a dangling bond of Ge3≡Ge• type near the Ge(001)/GeO2 interface (1.5 Å into the Ge from interface 2, total charge 0, reaction: Ge-H → bare Ge + H in a nearby bond) was studied in HSE06 + transition-state theory with a kT/h prefactor (remark: one path at one site in one model; may include a change elsewhere in the stack; more than one step, with one saddle converged; not checked against measurements), where its order of magnitude, log10(k/s⁻¹), of the forward rate with zero-point vibrational energy correction at 125 °C equals -9.1 and its order of magnitude, log10(k/s⁻¹), of the forward rate with zero-point vibrational energy correction at 400 °C equals 0.1. a regular arsenic-arsenic bond near the interface of Al2O3 with the arsenic-terminated (001) face of In0.5Ga0.5As (1.2 Å into the In0.5Ga0.5As from interface 1, the upper As-terminated (001) face of In0.5Ga0.5As against Al2O3, total charge 0, reaction: among the atoms of As-As + HF, a step that breaks As-As, Al-O and F-H and forms As-As, As-H, Al-F and Al-F) was studied in HISS + transition-state theory with a kT/h prefactor (remark: one path at one site in one model; a more direct path may be much lower; an end point may not be fully relaxed; not checked against measurements), where its order of magnitude, log10(k/s⁻¹), of the forward rate with zero-point vibrational energy correction at 125 °C equals 10.2, its order of magnitude, log10(k/s⁻¹), of the forward rate with zero-point vibrational energy correction at 400 °C equals 11.5, its log10 kr (s⁻¹, ZPE-corrected, T = 125 °C) equals -12.9 and its log10 kr (s⁻¹, ZPE-corrected, T = 400 °C) equals -2.1. V_O defect in the interface region of a-SiO2 on a-InGaZnO4 (0.1 Å into the amorphous SiO2 from interface 2, total charge 0, reaction: the O vacancy + H2 → 2 H on its cations) was studied in HISS + transition-state theory with a kT/h prefactor (remark: one path at one site in one model; not checked against measurements), where its order of magnitude, log10(k/s⁻¹), of the forward rate with zero-point vibrational energy correction at 125 °C equals -4.3, its order of magnitude, log10(k/s⁻¹), of the forward rate with zero-point vibrational energy correction at 400 °C equals 3.0, its log10 kr (s⁻¹, ZPE-corrected, T = 125 °C) equals -17.4 and its log10 kr (s⁻¹, ZPE-corrected, T = 400 °C) equals -4.8. silicon dangling bond with two Si neighbors and one O neighbor, near the interface between Si(001) and SiO2 (1.2 Å into the Si from interface 1, total charge 0, reaction: Si• + NH3 → Si-NH2 + H) was studied in RPBE + transition-state theory with a kT/h prefactor (remark: one path at one site in one model; the released atom ends up bonded, not free; an end point may not be fully relaxed; more than one step, with one saddle converged; not checked against measurements), where its order of magnitude, log10(k/s⁻¹), of the forward rate with zero-point vibrational energy correction at 125 °C equals 8.3 and its order of magnitude, log10(k/s⁻¹), of the forward rate with zero-point vibrational energy correction at 400 °C equals 10.4. Within HISS + transition-state theory with a kT/h prefactor, an O dangling bond (backed by one Si) near the interface of SiO2 on Si0.75Ge0.25(001) strained to Si (5.3 Å into the amorphous SiO2 from interface 1, total charge 0, reaction: O-H + H′2 → O-H′ + HH′) (remark: one path at one site in one model; the reactants have a lower arrangement; the same calculation in HSE06 missed its lab check) is found to have an order of magnitude, log10(k/s⁻¹), of the forward rate with zero-point vibrational energy correction at 125 °C of -24.5 and an order of magnitude, log10(k/s⁻¹), of the forward rate with zero-point vibrational energy correction at 400 °C of -9.0. an O vacancy near the interface of amorphous Al2O3 on amorphous InGaZn4O7 (1.0 Å into the amorphous InGaZn4O7 from interface 1, total charge +2, reaction: H in the O vacancy + H on a nearby anion → the vacancy + H2) was studied in HISS + transition-state theory with a kT/h prefactor (remark: one path at one site in one model; not checked against measurements), where its order of magnitude, log10(k/s⁻¹), of the forward rate with zero-point vibrational energy correction at 125 °C equals 1.9, its order of magnitude, log10(k/s⁻¹), of the forward rate with zero-point vibrational energy correction at 400 °C equals 6.6, its log10 kr (s⁻¹, ZPE-corrected, T = 125 °C) equals 4.1 and its log10 kr (s⁻¹, ZPE-corrected, T = 400 °C) equals 7.9. Within RPBE + transition-state theory with a kT/h prefactor, an S vacancy near the interface of amorphous HfO2 on monolayer MoS2 (1.5 Å into the monolayer MoS2 from interface 1, total charge 0, reaction: the S vacancy + H2 → 2 H on its cations) (remark: one path at one site in one model; not checked against measurements) is found to have an order of magnitude, log10(k/s⁻¹), of the forward rate with zero-point vibrational energy correction at 125 °C of 7.9, an order of magnitude, log10(k/s⁻¹), of the forward rate with zero-point vibrational energy correction at 400 °C of 10.2, a log10 kr (s⁻¹, ZPE-corrected, T = 125 °C) of 3.2 and a log10 kr (s⁻¹, ZPE-corrected, T = 400 °C) of 7.4. Within RPBE + transition-state theory with a kT/h prefactor, an O3≡Si• dangling bond near the SiO2/Si0.5Ge0.5(001) interface, with the Si0.5Ge0.5 pseudomorphically strained to Si (3.6 Å into the amorphous SiO2 from interface 2, total charge 0, reaction: Si• + HCl → Si-Cl + H) (remark: one path at one site in one model; an end point may not be fully relaxed; not checked against measurements) is found to have an order of magnitude, log10(k/s⁻¹), of the forward rate with zero-point vibrational energy correction at 125 °C of 10.7, an order of magnitude, log10(k/s⁻¹), of the forward rate with zero-point vibrational energy correction at 400 °C of 11.8, a log10 kr (s⁻¹, ZPE-corrected, T = 125 °C) of 5.9 and a log10 kr (s⁻¹, ZPE-corrected, T = 400 °C) of 9.0. Within HSE06 + transition-state theory with a kT/h prefactor, near-interface regular oxygen atom, a-Al2O3 on a-In3GaZn2O8 (2.0 Å into the amorphous Al2O3 from interface 1, total charge +1, reaction: O-H → H on another O, sought towards the channel's middle) (remark: one path at one site in one model; not checked against measurements) is found to have an order of magnitude, log10(k/s⁻¹), of the forward rate with zero-point vibrational energy correction at 125 °C of -8.7, an order of magnitude, log10(k/s⁻¹), of the forward rate with zero-point vibrational energy correction at 400 °C of 0.4, a log10 kr (s⁻¹, ZPE-corrected, T = 125 °C) of 1.2 and a log10 kr (s⁻¹, ZPE-corrected, T = 400 °C) of 6.2. Within RPBE + transition-state theory with a kT/h prefactor, an O dangling bond (backed by one Si) near the interface of SiO2 on the polar faces of 4H-SiC (3.3 Å into the amorphous SiO2 from interface 1, the Si face, (0001), of 4H-SiC against SiO2, total charge 0, reaction: O-H + H′2 → O-H′ + HH′) (remark: one path at one site in one model; the same calculation in HSE06 missed its lab check) is found to have an order of magnitude, log10(k/s⁻¹), of the forward rate with zero-point vibrational energy correction at 125 °C of -27.0, an order of magnitude, log10(k/s⁻¹), of the forward rate with zero-point vibrational energy correction at 400 °C of -10.5, a log10 kr (s⁻¹, ZPE-corrected, T = 125 °C) of -27.5 and a log10 kr (s⁻¹, ZPE-corrected, T = 400 °C) of -10.8. a Si dangling bond (backed by two Si and one Ge) near the interface of HfO2/SiO2 on Si0.75Ge0.25(001) strained to Si (0.4 Å into the Si0.75Ge0.25 from interface 1, the upper (001) face of Si0.75Ge0.25 against SiO2, total charge 0, reaction: Si• + H2 → Si-H + H) was studied in r2SCAN + transition-state theory with a kT/h prefactor (remark: one path at one site in one model; the released atom ends up bonded, not free; a higher saddle may be missing; the same calculation in HSE06 missed its lab check), where its order of magnitude, log10(k/s⁻¹), of the forward rate with zero-point vibrational energy correction at 125 °C equals -2.5 and its order of magnitude, log10(k/s⁻¹), of the forward rate with zero-point vibrational energy correction at 400 °C equals 4.0. Within r2SCAN+rVV10 + transition-state theory with a kT/h prefactor, a N3≡Ga• dangling bond near the SiO2/GaN polar-face interfaces (0.7 Å into the GaN from interface 1, the Ga face, (0001), of GaN against SiO2, total charge 0, reaction: Ga• + H2 → Ga-H + H) (remark: one path at one site in one model; the released atom ends up bonded, not free; the reactants have a lower arrangement; not checked against measurements) is found to have an order of magnitude, log10(k/s⁻¹), of the forward rate with zero-point vibrational energy correction at 125 °C of 6.3 and an order of magnitude, log10(k/s⁻¹), of the forward rate with zero-point vibrational energy correction at 400 °C of 9.2.